First-principles data

1. La3Pt4Y in P-1: r2SCAN elastic constant C24 -3.8 GPa, elastic constant C25 -2.0 GPa, elastic constant C26 5.0 GPa, elastic constant C34 2.7 GPa, elastic constant C35 3.6 GPa, elastic constant C36 -4.7 GPa
2. Sr2Eu2P2O in I4/mmm: r²SCAN+rVV10 wavelength of the dip in R(λ) 700 nm, reflectance at the dip minimum 21 %
3. InMnS4Zn in Imma: r2SCAN absolute value of the nuclear quadrupole coupling constant of manganese 8.24 MHz, highest ν_NQR(Mn) 2.45 MHz, electric field gradient (EFG) Vzz at indium nuclei -1.74 ×10²¹ V/m², (Vxx − Vyy)/Vzz at the In site 0.03, absolute value of the nuclear quadrupole coupling constant of indium 32.4 MHz, highest ν_NQR(In) 5.41 MHz
4. F5InMn in Immm: r²SCAN+U mean-field ordering temperature 16 K, ΘCW -20 K
5. nickel stannate (NiSnO3) in R3c: r²SCAN+U ΔE to next VB (same spin) 0.00 eV
6. dicesium trisulfide (Cs2S3) in Cmc21: r²SCAN+rVV10 elastic constant C11 23.6 GPa, elastic constant C12 15.2 GPa, elastic constant C13 10.3 GPa, elastic constant C22 24.0 GPa, elastic constant C23 11.1 GPa, elastic constant C33 20.1 GPa
7. Li2NpF8 in I4/mmm: r2SCAN electron effective mass mn* (density of states) 21 m0, Nc at room temperature 2.5e+21 per cm³, energy of the next same-spin conduction band above the lowest conduction band 0.00 eV, spin splitting between the conduction band edges 0.74 eV, mh* 14 m0, effective hole mass for density of states calculations 10 m0
8. B10BePa2 in Pbam: r2SCAN lightness in the CIE L*a*b* color space 67, CIE a* 7, colour coordinate b* -8, CIELAB chroma C* 11
9. In3PS3 in Pmn21: HSE06 calculated Eg^dir 1.78 eV, calculated band gap including spin-orbit coupling 1.78 eV
10. F2O3Rb8 in C2/m: r²SCAN+rVV10 distance to the convex hull 70 meV per atom, atomisation energy per atom 2.91 eV/atom, crystallographic density Dx 3.51 g/cm^3
11. Sr4InGe in C2/c: r2SCAN atomic volume 39 Å3/atom
12. Y6IrCl10 in P-1: HSE06 calculated energy band gap 0.4 eV
13. AlMoTi6 in R-3m: r2SCAN formation energy from the elements -0.1 eV/atom
14. CaV2O4 in Fddd: r²SCAN+U elastic constant C44 66.8 GPa, elastic constant C55 61.8 GPa, elastic constant C66 93.1 GPa
15. CrGa2Mo5 in P-4m2: r2SCAN Mo 4d projected DOS at the Fermi level (states/eV per Mo atom) 0.50, Cr 3d projected DOS at the Fermi level (states/eV per Cr atom) 0.73, Ga 4s projected DOS at the Fermi level (states/eV per Ga atom) 0.011, Ga 4p projected DOS at the Fermi level (states/eV per Ga atom) 0.12
16. Bi2MnSr in I4/mmm: r²SCAN+rVV10 electric field gradient (EFG) Vzz at strontium nuclei 0.04 ×10²¹ V/m², electric field gradient (EFG) Vzz at manganese nuclei 1.13 ×10²¹ V/m², (Vxx − Vyy)/Vzz at the Mn site 0.00, absolute value of the nuclear quadrupole coupling constant of manganese 9.02 MHz, highest ν_NQR(Mn) 2.71 MHz